Computed values

Ni2Cu3In5 (space group Cm, #8); r²SCAN; formation energy: -0.10 eV per atom
Rb2Li2Zn2Te3S (space group C2, #5); rSCAN (remark: doubtful: it includes the strain energy of another functional's geometry); formation energy: -1.06 eV per atom
Ti5CN4 (space group I4/mmm, #139); r²SCAN; formation energy: -1.79 eV per atom
CsTl2NbTe4 (space group I-42m, #121); r²SCAN; formation energy: -0.64 eV per atom
MgNi2AuN (space group P4/mmm, #123); mBEEF (remark: doubtful: it includes the strain energy of another functional's geometry); formation energy: -0.25 eV per atom
BaPdS2 (space group Cmcm, #63); LDA (remark: doubtful: it includes the strain energy of another functional's geometry); formation energy: -1.36 eV per atom
YGaGe (space group P3m1, #156); HSE (remark: doubtful: it includes the strain energy of another functional's geometry); formation energy: -0.73 eV per atom
Ni5PdGe3 (space group Amm2, #38); MACE-MPA-0 (machine-learned potential); formation energy: -0.31 eV per atom